{"formula": "2H-BaNiO3", "sg": "P63/mmc", "case": "+3% biaxial strain in the (0001) plane, other dimensions held", "xc": "GGA-PBEsol", "remark": "doubtful", "mean electronic dielectric constant ε_∞": 6.068, "static refractive index n(0) averaged over directions": 2.463}
{"formula": "trigonal Ga3P2As", "sg": "P3m1", "case": "+1.5% (0001) biaxial strain", "xc": "PBEsol+D3(BJ)", "elastic strain energy [meV per atom]": 5.386, "⟨σ_∥⟩ (tension positive) [GPa]": 2.715}
{"formula": "tetragonal LiAu2SbS4", "sg": "I-4", "xc": "SOGGA11", "hole effective mass (harmonic mean over directions) [m_e]": 0.514}
{"formula": "cubic Cs2SrCaCl6", "sg": "Fm-3m", "xc": "HSE", "theoretical density [g/cm3]": 2.915, "average nearest-neighbor distance [Å]": 2.976, "unit-cell edge length a [Å]": 11.14, "Cl-site bond length averaged over the 2 nearest neighbours [Å]": 2.784}
{"formula": "rhombohedral Ge7S2Se2Te3", "sg": "R-3m", "xc": "GGA-PBEsol", "formation energy per atom [eV atom⁻¹]": -0.17}
{"formula": "YSAt", "sg": "P21/m", "case": "on the lattice of BiSAt", "xc": "HSE", "computed VBM–CBM gap [eV]": 3.47}
{"formula": "RuB2", "sg": "Pmmn", "xc": "LDA", "electronic density of states near the Fermi level (within about 0.2 eV) [states/eV per atom]": 0.216}
{"formula": "Ga2Al3N5", "sg": "R3m", "xc": "rev-vdW-DF2", "remark": "doubtful: it includes the strain energy of another functional's geometry", "formation energy per atom [eV atom⁻¹]": -1.18}
{"formula": "tetragonal TiZr2Si2", "sg": "P4/mbm", "case": "same cell size and shape as TiTa2Si2", "xc": "HSE", "computed VBM–CBM gap [eV]": 0.00}
{"formula": "cubic red copper oxide", "sg": "Pn-3m", "case": "uniaxial strain ∥ [111]: +2.25%, transverse dimensions constant", "xc": "r²SCAN", "elastic strain energy [meV per atom]": 2.690, "uniaxial stress σ (positive in tension) [GPa]": 2.979}
{"formula": "KInS", "sg": "Cmcm", "xc": "LDA", "remark": "doubtful: it includes the strain energy of another functional's geometry", "formation energy per atom [eV atom⁻¹]": -0.85}
{"formula": "tetragonal AgBiOSe", "sg": "P4/nmm", "xc": "r²SCAN+D3(BJ)", "formation energy per atom [eV atom⁻¹]": -0.74}